First-principles data

Task: estimate the HSE06 on r²SCAN geometries result for a Ga atom (bonded to 4 O; to 5 O without the defect; 2.39 Å from the defect) at an O vacancy (charge 0; the missing O was bonded to 3 Ga; nearest metals Ga at 1.5 Å, Ga at 1.7 Å, Ga at 2.4 Å, Ga at 3.1 Å and Ga at 3.4 Å) in amorphous Ga-Zn-O with Ga:Zn = 5:1 (remark: such values missed their lab check; a learned potential made the glass).
Answer: quadrupole coupling C_Q of ⁷¹Ga -27.0 MHz